Calculated properties

compound, system, functional, remark, net per-cycle Co growth at 400 °C [atoms/nm²], net per-cycle Si growth at 400 °C [atoms/nm²]
thermal CoSi2 ALD with the precursor [Co(acac)3] pulsed before the co-reactant SiH2I2 on the mixed Co–Si termination of CoSi2(110), "doses: 10 Pa for 2 s then 100 Pa for 10 s, with 5 s purges, acac: acetylacetonate", a mean-field microkinetic model on RPBE//rev-vdW-DF2 (worse than guessing on published processes), "this model missed its lab check; the model has no sink for the precursor's carbon, so any that stays limits growth; no growth of CoSi2; that may be false, as this functional puts deposition too far uphill; not yet steady", 0.0053, 0.011
"thermal ALD of CoSi on Co/Si-terminated CoSi(100) from CoCp2, then SiH4", "doses: 10 Pa for 2 s then 100 Pa for 10 s, with 5 s purges", a mean-field microkinetic model on RPBE//rev-vdW-DF2 (worse than guessing on published processes), "this model missed its lab check; growth from the precursor alone may be false; the model has no sink for the precursor's carbon, so any that stays limits growth; no growth of CoSi, with solid C favoured; that may be false, as this functional puts deposition too far uphill", 0.013, 0.027